Simulation summary

1. trigonal WO3 [No. 147]: HSE magnetization M 0.0 μB/atom
2. tetragonal AuBeAgSiTe4 [No. 82]: HSE theoretical Eg 1.3 eV
3. tetragonal Bi2AlGa(1 1 0) surface [No. 122]: r2SCAN+rVV10 valence band maximum below the vacuum level 4.3 eV
4. cubic CdYLa6 [No. 225]: GGA-PBEsol magnetization M 0.0 μB/atom
5. monoclinic Cd6Ba11Sb12 [No. 12], temperature: 300: r2SCAN+rVV10 max. principal κL (300 K, BTE, r2SCAN) 0.90 W/mK, directionally averaged lattice thermal conductivity κl at 300 K for a monoisotopic composition (Peierls–Boltzmann equation, r2SCAN) 0.61 W/mK, four-phonon scattering fraction for heat-carrying modes at 300 K from the Boltzmann transport equation with r2SCAN 14.9 %, MFP below which phonons contribute 50% of κ_lat at 300 K (r²SCAN, BTE) 12.7 nm, κph,a (300 K, r2SCAN BTE) 0.48 W/mK, lattice thermal cond. κ_latt ∥ b (T = 300 K, r2SCAN, Boltzmann eq.) 0.90 W/mK
6. AlN: GW (G0W0@r2SCAN) theoretical Eg 6.4 eV; vs experiment: band gap = 6.2 eV (2H, 300 K)
7. rhombohedral In6Cu3TlSiTe13 [No. 146], temperature: 300: Boltzmann equation in PET-MAD, on a structure that the potential relaxed and DFT didn't direction-averaged lattice thermal conductivity at 300 K from the phonon BTE with a machine-learning interatomic potential 0.22 W/mK, lattice thermal conductivity (LTC) along the highest-LTC direction, MLFF-based BTE, 300 K 0.25 W/mK, lowest directional lattice thermal conductivity at 300 K from the Boltzmann transport equation with a machine-learning interatomic potential 0.20 W/mK, κL,max/κL,min at 300 K (MLIP, BTE) 1.27, mean phonon thermal conductivity κph at 300 K for isotopically pure material (Boltzmann transport, machine-learned force field) 0.22 W/mK, MLIP-predicted mean relative line width of the phonon modes at 300 K from the Peierls-Boltzmann equation 6.60 %
8. rhombohedral MoSc3O6(11-23) surface [No. 148]: r2SCAN+U surface energy 1.4 J/m^2
9. Fe5Al2Si6 [I-4]: r²SCAN formation energy from the elements -0.2 eV atom⁻¹
10. In2Ga2GeO5N2 [P63mc]: r²SCAN magnetization M 0.0 μB/atom
11. tetragonal HgP2 [No. 98]: r2SCAN+rVV10 magnetization M 0.0 μB/atom
12. Ni3Sn-type InTi3(30-31) surface: GGA-PBEsol workfunction 4.2 eV
13. orthorhombic GaNi2Sc7 [No. 36]: r²SCAN transport spin polarization (negative if minority spins dominate) -14 %, lowest plasma frequency ωp along any direction 0.99 eV, ħω_p (largest principal component) 1.42 eV, ρλ product 38.7 10⁻¹⁶ Ω m², ρλ along the best axis 33.6 10⁻¹⁶ Ω m², (ρλ)_max (worst axis) 54.5 10⁻¹⁶ Ω m²
14. hexagonal PtRu [No. 187]: GGA-PBEsol formation energy from the elements 0.1 eV atom⁻¹
15. rhombohedral Zn3Rh4Sc [No. 166]: r²SCAN density ρ 9.66 g cm⁻³, energy relative to the most stable decomposition products 5 meV/atom, E_coh 4.40 eV atom⁻¹, density of states at the Fermi level 0.44 per eV per atom
16. rhombohedral RhTe [No. 166]: r2SCAN+D4 formation energy from the elements -0.2 eV atom⁻¹